Simulation summary

Within RPBE//r2SCAN+rVV10, the etch step *Ir + *OH + HF(g) → *Ir-F + H2O(g) (HF turning OH into H2O; once the site has reacted with 1 HF) on bare IrO2(110) surface (surface area of 1.20 nm² per cell) (remark: not checked against measurements; other bonds change too) is found to have an energy of the adsorbed product state with respect to the separated reactants of -0.52 eV.
The reaction Cl(g) + H* → HCl(g) (abstraction by a radical) at a surface Si atom on SiC (4H polytype, (0001) face, H-covered) (in-plane supercell area of 0.98 nm²) was studied in rev-vdW-DF2//r2SCAN+rVV10 (remark: not checked against measurements), where its E_rxn (non-interacting reactants to non-interacting products) equals -0.71 eV, its pre-desorption reaction energy E_rxn (vs. separated reactants) equals -0.99 eV and its ΔE for desorption of the volatile product equals 0.28 eV.
the reaction CCHC(O)O* → CCHCO* + O* on Pt(111) was studied in optB88-vdW//rev-vdW-DF2 (remark: not checked against measurements), where its energy change of the surface reaction, each species adsorbed on its own equals 0.34 eV.
The reaction O-SiH2I* + H2O2 → O-SiHI(OH)* + H2O (oxidant's insertion; following O-H* + SiH2I2 → O-SiH2I* + HI; the grafted Si is bonded to one O of the surface) on (101) surface of α-cristobalite SiO2 with 4.9 Q³ silanols per nm² (in-plane supercell area of 1.63 nm²) was studied in RPBE//r2SCAN+rVV10 (remark: not checked against measurements; other bonds change too), where its E_rxn (non-interacting reactants to non-interacting products) equals -4.34 eV, its pre-desorption reaction energy E_rxn (vs. separated reactants) equals -4.68 eV and its ΔE for desorption of the volatile product equals 0.34 eV.
The reaction N-H* + N-Ta(NH2)4* → (N)2Ta(NH2)3* + NH3 (condensation; following N-H* + TaCl5 → N-TaCl4* + HCl and then N-TaCl4* + NH3 → N-TaCl3(NH2)* + HCl and then N-TaCl3(NH2)* + NH3 → N-TaCl2(NH2)2* + HCl and then N-TaCl2(NH2)2* + NH3 → N-TaCl(NH2)3* + HCl and then N-TaCl(NH2)3* + NH3 → N-Ta(NH2)4* + HCl; the grafted Ta is bonded to one N of the surface) on AlN(10-10) with full NH2 coverage of the surface Al sites and full H coverage of the surface N sites (one per site) (A = 0.93 nm² per surface cell) was studied in RPBE//r2SCAN+rVV10 (remark: not checked against measurements; a surface group had already gained or lost an atom, unlike in the equation; the initial surface has a lower form; the starting fragment isn't quite the equation's), where its overall reaction energy, products separated equals 0.34 eV, its ΔE_rxn (separated products, best site found) equals -0.47 eV and its E_rxn, adsorbed final state, no desorption equals 0.06 eV.
SiF3N(CH3)2(a) → N(CH3)2(a) + SiF3(a), Ti5Si3(0001), Si/Ti termination was studied in optB88-vdW//rev-vdW-DF2 (remark: not checked against measurements; the program warned about an electronic state), where its energy change of the surface reaction, each species adsorbed on its own equals -0.54 eV.
Within r2SCAN+rVV10, the reaction SiH2Cl* + H* → SiH2* + HCl(g) (elimination from an adsorbed fragment; the group's Cl leaves with the other site's H, and its Si atom bonds to that site) at the two atoms of one dimer (Si-SiH2Cl and Si-H) on 2×1-reconstructed 3C-SiC(001) surface, otherwise fully H-terminated (A = 1.52 nm² per surface cell) (remark: not checked against measurements; other bonds change too) is found to have an overall reaction energy, products separated of 2.72 eV, an E_rxn, adsorbed final state, no desorption of 2.48 eV and an energy cost of desorbing the gaseous product from the surface of 0.24 eV.
Within optB88-vdW//rev-vdW-DF2, the step from cyclo[CCH2CH2CHCHCH2CHCH]* and O* (initial state) to cyclo[CCH2CH2CHCCH2CHCH]* and OH* (final state) on the Rh(100) facet (remark: not checked against measurements) is found to have an energy change of the surface reaction, each species adsorbed on its own of -0.25 eV.
Within r2SCAN+rVV10//rev-vdW-DF2, the reaction Al(iPr-amd)(CH3)2* → Al(CH3)2* + iPr-amd* on Al-terminated NiAl(100) (iPr-amd: N,N'-diisopropylacetamidinate) (remark: this method puts whole depositions too far uphill) is found to have an energy change of the surface reaction, each species adsorbed on its own of -0.40 eV.
Within RPBE//rev-vdW-DF2, the reaction HCHO* → CH2* + O* on Mo(110) precovered with 2.3 acac per nm² (1.75 nm² cell, acac: acetylacetonate) (remark: not checked against measurements; the layer rearranges into a lower form than its reference; the layer has a lower arrangement that the search missed) is found to have an energy change of the surface reaction, each species adsorbed on its own of -1.82 eV.
the reaction Si(CH3)3(N(C(CH3)(NCH(CH3)2))(CH(CH3)2))* → Si(CH3)2(N(C(CH3)(NCH(CH3)2))(CH(CH3)2))* + CH3* on Co(0001) was studied in optB88-vdW//rev-vdW-DF2 (remark: not checked against measurements), where its energy change of the surface reaction, each species adsorbed on its own equals -0.72 eV.
The etch step (*Si)3Si• + ClF3(g) → (*Si)3SiF + ClF2(g) (the dangling bond taking F from ClF3) on H-covered Si(111) with one adatom bound to each topmost Si (simulation cell of 1.15 nm²) was studied in HSE06-D3(BJ)//r2SCAN+rVV10 with a CCSD(T) cluster correction (remark: not checked against measurements; a structure isn't fully relaxed; other bonds change too), where its E_rxn (non-interacting products minus non-interacting reactants) equals -3.82 eV.
the reaction cyclo[C(CH3)CH2CH2CH2CH2]* → cyclo[C(CH3)CH2CH2CH2CH]* + H* on Al-terminated D023-ZrAl3(110) was studied in rev-vdW-DF2 (remark: not checked against measurements), where its energy change of the surface reaction, each species adsorbed on its own equals 0.05 eV.
Within r2SCAN+rVV10, the reaction Si-O + HCl → Si-Cl + H-O of one molecule with one Si-O bond in borosilicate glass with four B to 15 Si (modelled as Si30B8O72) (at one 1.62 Å bond picked for a low transition state, with the attacked Si bonded to 4 O, and the leaving O to 1 B and 1 Si at an angle of 136° to the bond) (remark: this method missed its lab check on reaction energies; the glass is a bond-switching model) is found to have a product-state energy with the free molecule plus empty glass as the zero of energy (negative = more stable) of 0.05 eV.
Ir(100): Ir(C2H4)2(acac)* -> Ir(C2H4)2* + acac* (acac: acetylacetonate) was studied in optB88-vdW//rev-vdW-DF2 (remark: this method puts whole depositions too far uphill; a bond is so stretched that an adsorbate may be little more than its pieces), where its energy change of the surface reaction, each species adsorbed on its own equals -1.10 eV.
the reaction Si3H8* → SiH3SiH2SiH2* + H* on Si-terminated CoSi2(111) precovered with 9.0 Cl per nm² (1.12 nm² cell) was studied in RPBE//rev-vdW-DF2 (remark: not checked against measurements; the surface itself rearranges; the layer rearranges into a higher form than its reference, and a lower one may exist; may include a further rebuilding of the surface), where its energy change of the surface reaction, each species adsorbed on its own equals 1.71 eV.
Within RPBE//rev-vdW-DF2, the reaction TaHCp2* → TaCp2* + H* on N-terminated ε-TaN(10-11) (remark: this method puts whole depositions too far uphill; an adsorbate's ring lies on the surface, and has nearly left its metal) is found to have an energy change of the surface reaction, each species adsorbed on its own of -0.61 eV.
The reaction C=C + HBr → C(Br)-CH of one molecule with one C=C bond in hydrogenated amorphous carbon (a-C:H, 36 at.% H, C96H54 cell) (chosen C=C bond of 1.32 Å (attacked C: 3 C neighbours, other C: 3 C neighbours at 116° and 126° to the bond)) was studied in rev-vdW-DF2 on r2SCAN+rVV10 geometries (remark: the same calculation in r2SCAN+rVV10 missed its lab check on reaction energies; the glass is a bond-switching model), where its product-state energy with the free molecule plus empty glass as the zero of energy (negative = more stable) equals 1.78 eV.
Within r2SCAN+rVV10//rev-vdW-DF2, the decomposition of surface-bound SiBrN(CH3)2 to surface-bound SiN(CH3)2 and Br on Si-terminated ZrSi2(021) (c < a < b) (remark: not checked against measurements) is found to have an energy change of the surface reaction, each species adsorbed on its own of -0.89 eV.
The reaction Hf-O + HBr → Hf-Br + H-O of one molecule with one Hf-O bond in vitreous HfSiO4 (one representative bond, d(Hf–O) = 2.02 Å, forming ∠Hf–O–Hf = 113° and 147°, attacked Hf bound to 6 O, leaving O to 3 Hf) was studied in PBE0-D3(BJ) on r2SCAN+rVV10 geometries (remark: the same calculation in r2SCAN+rVV10 missed its lab check on reaction energies; a learned potential made the glass; other bonds change too; the search is unsure in glasses with a metal; the molecule splits at another bond first; the attacked bond doesn't fully break), where its product-state energy with the free molecule plus empty glass as the zero of energy (negative = more stable) equals 0.71 eV.
the surface reaction AlH3F_ads → AlH3_ads + F_ads on RuAl(110), Al/Ru termination was studied in RPBE//rev-vdW-DF2 (remark: this method puts whole depositions too far uphill), where its energy change of the surface reaction, each species adsorbed on its own equals 0.57 eV.
Within r2SCAN+rVV10//rev-vdW-DF2, the reaction Hf(MeCp)2* → Hf(cyclo[C(CH2)CHCHCHCH])(MeCp)* + H* on Si-terminated HfSi(210) (axes b < c < a) (remark: this method puts whole depositions too far uphill; an adsorbate's ring lies on the surface, and has nearly left its metal) is found to have an energy change of the surface reaction, each species adsorbed on its own of -0.17 eV.
The etch step (*N)2SiF2 + Cl(g) → (*N)SiClF2 + *N• (Cl• breaking the Si-N back bond, from the Si side; once the site has reacted with 1 HF; the site also has a dative bond to *NH2) on F/NH-terminated β-Si3N4(0001) (6.0 F/nm², 6.0 NH/nm²) (surface area of 1.50 nm² per cell) was studied in HSE06-D3(BJ)//r2SCAN+rVV10 with a ωB97M-V cluster correction (remark: not checked against measurements; other bonds change too; without the halogen atom's spin-orbit coupling), where its reaction energy relative to the separated reactants equals -0.45 eV.
the reaction Ti(CH3)2Cp2* → Ti(cyclo[CCHCHCHCH])(CH3)2(Cp)* + H* on Si/Ti-terminated C54-TiSi2(131) (axes a < b < c) was studied in r2SCAN+rVV10//rev-vdW-DF2 (remark: this method puts whole depositions too far uphill; an adsorbate's ring lies on the surface, and has nearly left its metal), where its energy change of the surface reaction, each species adsorbed on its own equals 0.06 eV.
the reaction Cu(hfac)(cod)* + O* → Cu(cod)* + CF3C(O)2CHC(CF3)O* on Cu(111) (cod: 1,5-cyclooctadiene, hfac: hexafluoroacetylacetonate) was studied in optB88-vdW//rev-vdW-DF2 (remark: this method puts whole depositions too far uphill), where its energy change of the surface reaction, each species adsorbed on its own equals -0.08 eV.
the reaction CH3OH* → CH3* + OH* on Ru(10-15) precovered with 1.2 dmbd per nm² (1.69 nm² cell, dmbd: 2,3-dimethylbutadiene) was studied in optB88-vdW//rev-vdW-DF2 (remark: not checked against measurements), where its energy change of the surface reaction, each species adsorbed on its own equals -1.44 eV.
CH3C* → CH3* + C* on the Ni/Si-terminated (010) facet of NiSi in the b < a < c axis setting was studied in rev-vdW-DF2 (remark: not checked against measurements), where its energy change of the surface reaction, each species adsorbed on its own equals 0.11 eV.
Within RPBE//rev-vdW-DF2, the surface reaction SiH2Cl2* → SiHCl2* + H* over CoSi(100) (Co/Si termination) at an acac coverage of 2.6 per nm² (1.56 nm² cell, acac: acetylacetonate) (remark: not checked against measurements; it may split as it lands) is found to have an energy change of the surface reaction, each species adsorbed on its own of -0.33 eV.
Within HSE06-D3(BJ)//r2SCAN+rVV10, the reaction CH3* → CH2* + H* (decomposition of an adsorbed fragment; the group's H moves to a surface P atom that is three or more bonds from its site, and its C atom bonds to a surface Ga atom that is two bonds from its site) at two bonded surface atoms (Ga-CH3 and P-H) on otherwise clean GaP(110) (in-plane supercell area of 1.25 nm²) (remark: not checked against measurements) is found to have an E_rxn of 2.23 eV and a reaction energy (to the product, at the best site found) of 1.32 eV.
Within rev-vdW-DF2, the elementary step CHCHCC* → C2H2* + C2* over Al/Cu-terminated η2-CuAl(001) with lattice axes ordered b < c < a (remark: not checked against measurements) is found to have an energy change of the surface reaction, each species adsorbed on its own of 0.43 eV.
Within HSE06-D3(BJ)//r2SCAN+rVV10, the etch step F2(g) → 2 F (together on its neighbour Si), with the surface's Si-Si and Si-Ge parted, and Si-Ge formed (the first reaction of F2 near the Si-Si back bond of (*Ge)(*GeH)(*Si)SiH) on Si0.5Ge0.5(100)-(2×1), with one H on each dimer atom (near the site: one Si that starts bonded to Si at 2.36, Si at 2.36, Si at 2.39 and Ge at 2.41 Å, 1.22 nm² cell) (remark: not checked against measurements; one random arrangement of the alloy) is found to have a product energy relative to the separated reactants of -5.76 eV.
the step in which adsorbed AlH3 and adsorbed NiCl2 react to give adsorbed AlH3Cl and adsorbed NiCl on Al-terminated Ni2Al3(10-11) was studied in RPBE//rev-vdW-DF2 (remark: this method puts whole depositions too far uphill), where its energy change of the surface reaction, each species adsorbed on its own equals -0.19 eV.